Simulation summary

a free-standing (101) film of 8 cation layers cut from polar orthorhombic (Pca21) ZrO2, polar axis c, with 3 HCl taken up on each face per 37 Å² cell; r2SCAN+rVV10 (remark: not checked against measurements; includes the effect of the field from its faces' net charge; it may have no barrier to the lower form; only metastable); energy above the lowest structure found for this film: 113 meV per cation